DFT results

NbPt2Al in Fm-3m | DFT (r2SCAN) | density 13.26 g/cm³ | mean distance to the nearest neighbour 2.748 Å | lattice constant a 6.345 Å | mean distance from the Pt site to its 8 nearest neighbours 2.748 Å
Fe5BGe2 in I4/mcm, on the lattice of Fe5BSi2 | PBEsol+DMFT | calculated band gap 0.00 eV
CuAu-ordered InGaP2 in P-4m2 | DFT (PBEsol) | bulk modulus 75 GPa
KCNS in Pbcm | DFT (PBEsol) | calculated band gap 3.92 eV
Sr2CaPBi in P4/mmm, tetragonal | DFT (r2SCAN) | volume 36.0 Å³/atom
ordered Ba0.5Sr0.5InP in P-3m1, trigonal | RPA@r2SCAN | formation energy -0.74 eV/atom
SrCuCrS3 in P2_1/m, monoclinic, ↑↑↓↓ spin order | WC | largest spin moment on one atom 2.533 μB | energy relative to the parallel start 38.83 meV per Cr atom
SnTeSe in Pmn21 | DFT (r2SCAN) | shear modulus (Hill average) 10.76 GPa | Young's modulus (Hill average) 28.53 GPa | Poisson's ratio (Hill average) 0.326 | longitudinal speed of sound in a polycrystal 2.718 km/s | transverse speed of sound in a polycrystal 1.380 km/s | elastic Debye temperature 145.2 K